Calculated properties

a MgHg₄STe₄(100) slab in I4̄m2 (6.8 Å thin film) was studied in SG4 (remark: doubtful: it includes the strain energy of another functional's geometry), where its surface formation energy equals 0.19 J/m2.
Within r2SCAN, the (110) surface of triclinic CuWO4 in P-1 (10.3 Å film) (remark: not the ground state) is found to have a surface formation energy of 0.86 J/m2.
The (001) facet of terbium dodecaboride (TbB₁₂) in Fm3̄m (7.4 Å thin film) was studied in PBEsol+SOC, where its surface formation energy equals 3.97 J/m2.
an InGa₂N₂As(010) slab in Imm2 (7.3 Å thin film) was studied in r²SCAN+rVV10, where its surface formation energy equals 1.03 J/m2.
a Co₃In₂O₈(110) slab in C2/m (9.9 Å thin film) was studied in r2SCAN, where its surface formation energy equals 1.42 J/m2.
Within HSE06, a Rh₃In₄(101̄1) slab in R3̄m (11.5 Å thin film) (remark: doubtful: it includes the strain energy of another functional's geometry) is found to have a surface formation energy of 1.39 J/m2.
The (11-20) surface of CsHgInCl6 in P312 (6.8 Å film) was studied in PET-OMat-S (machine-learned potential), where its surface formation energy equals 0.05 J/m2.
The (100) surface of MoPt4 in I4/m (9.3 Å film) was studied in r²SCAN+SOC (remark: doubtful: it includes the strain energy of another functional's geometry), where its surface formation energy equals 2.68 J/m2.